DFT results

- Cd₂KCsP₂ (P3̄m1, #164): r2SCAN cell volume per atom 30.2 A^3/atom
- Sr₄SeTe₃ (Cmmm, #65): AM05 cell volume per atom 35.1 A^3/atom
- HgInAuAg₅Mg₄ (P2/m, #10): PBEsol cell volume per atom 18.0 A^3/atom
- AlTe (C2/m, #12): PET-OMat-S+D3(BJ) (machine-learned potential) cell volume per atom 30.3 A^3/atom